Within HSE06@PBE, the (11$\bar{2}$0) face of In$_2$GaAlN$_4$ in No. 156 (8.4 Å thick film) is found to have an ionization potential (IP) of 6.12 eV.
The (11$\bar{2}$0) face of ordered Cd$_{0.5}$Zn$_{0.5}$S in No. 156 (3.9 Å thick film) was studied in HSE06@PBE, where its ionization potential (IP) equals 7.02 eV.
Within HSE06@PBE, the (11-20) surface of BaSrPI in R3m (6.9 Å film) is found to have an ionization potential (IP) of 3.46 eV.
Within HSE06@PBE, the (1 0 0) face of o-hafnium(IV) oxide in No. 29 (5.2 Å thick film) is found to have an ionization potential (IP) of 8.65 eV.
The (1 1 0) face of zircon-type hafnium(IV) silicate (4.6 Å thick film) was studied in DFT (PBEsol), where its ionization potential (IP) equals 7.86 eV.
The (0 1 0) face of Ag$_3$SnP$_7$ in No. 11 (16.5 Å thick film) was studied in DFT (PBEsol), where its ionization potential (IP) equals 5.11 eV.
Within r2SCAN meta-GGA, the (0 1 0) face of Na$_2$LiRh$_3$O$_6$ in No. 12 (9.4 Å thick film) is found to have an ionization potential (IP) of 3.63 eV.
Within PBEsol+D3, a sheet of AlOCl in Pmmn (2 layers) is found to have an ionization potential (IP) of 7.77 eV.
Within DFT (PBEsol), the (1 0 0) face of monoclinic gallium sesquioxide (11.9 Å thick film) is found to have an ionization potential (IP) of 7.07 eV.
Within DFT (PBE), the (1 0 0) face of HfNF in No. 31 (5.0 Å thick film) is found to have an ionization potential (IP) of 5.85 eV.
Within DFT (PBEsol), the (10$\bar{1}$0) face of hexagonal gallium mononitride (11.0 Å thick film) is found to have an ionization potential (IP) of 5.74 eV. Experiment gives GaN (P63mc) an ionisation energy of 7.5 eV (p-type; sum of electron affinity and band gap).
The (11$\bar{2}$0) face of ordered Ga$_{0.5}$Al$_{0.5}$N in No. 156 (6.3 Å thick film) was studied in DFT (PBEsol), where its ionization potential (IP) equals 5.91 eV.
Within DFT (PBE), a sheet of SnSSe (remark: doubtful) is found to have an ionization potential (IP) of 6.08 eV.
Within DFT (PBE), a (110) film of AlAs (about 12 Å thick) is found to have an ionization potential (IP) of 5.24 eV.
Within r2SCAN meta-GGA, the (0 1 0) face of GaAl$_2$As$_3$ in No. 44 (12.2 Å thick film) is found to have an ionization potential (IP) of 5.43 eV.
the PdCs2I6(100) surface in I4/mmm (8.9-Å-thick slab) was studied in DFT (PBEsol), where its ionization potential (IP) equals 5.77 eV.